DFT results

Task: estimate the r²SCAN+rVV10 result for monoclinic Rb2PaF7(001) on monoclinic ScTaO4(11-1).
Answer: work of separation 1.19 J m⁻², minimum distance across the interface d_min 2.05 angstrom and interface dipole (ID) -1.15 eV

Q: What does r²SCAN+rVV10 give for scheelite-type CaWO4(112) on monoclinic Ta2O5(111)?
A: The work of separation is 1.36 J m⁻², the minimum distance across the interface d_min is 2.12 angstrom and the interface dipole (ID) is -0.775 eV.

Task: estimate the r²SCAN+rVV10 result for rutile-type IrO2(100) on cubic Mg2Ge(110) (remark: this method failed a lab check: work of separation).
Answer: work of separation 3.43 J m⁻²

Q: What does r²SCAN+rVV10 give for body-centered cubic Mo(110) on hexagonal Mg(0001)?
A: The work of separation is 2.66 J m⁻², the minimum distance across the interface d_min is 2.72 angstrom and the contact potential difference V_CPD is 0.823 eV.

Q: What does r²SCAN+rVV10 give for orthorhombic Fe3C(010) on hexagonal Na3As(10-10) (remark: this method failed a lab check: work of separation)?
A: The work of separation is 1.01 J m⁻².

Q: What does r²SCAN+rVV10 give for R-3m Sb2Te3(0001) on Fd-3m Si(100), fit 4?
A: The work of separation is 0.747 J m⁻², the minimum distance across the interface d_min is 2.61 angstrom and the interface dipole (ID) is -0.145 eV.

Task: estimate the r²SCAN+rVV10 result for cubic YMg(100) on tetragonal BaSrTi2O6(110) [perovskite (100)] (remark: this method failed a lab check: work of separation).
Answer: work of separation 3.97 J m⁻²

Q: What does r²SCAN+rVV10 give for tetragonal ZnF2(110) on cubic Ge(110), lattice match 2?
A: The work of separation is 1.09 J m⁻², the minimum distance across the interface d_min is 1.92 angstrom and the interface dipole (ID) is 0.794 eV.

Task: estimate the r²SCAN+rVV10 result for the W(110)/ZnF2(110) interface (remark: this method failed a lab check: a work of adhesion's change between two substrates).
Answer: work of separation 1.00 J m⁻², adhesion energy Wad (capped at twice the metal's surface energy) 1.00 J m⁻² and wetting angle 138 degrees

Q: What does r²SCAN+rVV10 give for hexagonal Co(0001) on rock-salt NiO(100) (remark: this method failed a lab check: work of separation)?
A: The work of separation is 1.93 J m⁻².

Q: What does r²SCAN+rVV10 give for orthorhombic PtGeSe(100) on cubic BaSnO3(100), lattice match 2?
A: The work of separation is 1.39 J m⁻², the minimum distance across the interface d_min is 1.86 angstrom and the interface dipole (ID) is 0.290 eV.

Task: estimate the r²SCAN+rVV10 result for tetragonal PbTiO3(210) on cubic BaSnO3(110), lattice match 2.
Answer: work of separation 1.95 J m⁻², minimum distance across the interface d_min 1.83 angstrom and interface dipole (ID) -0.230 eV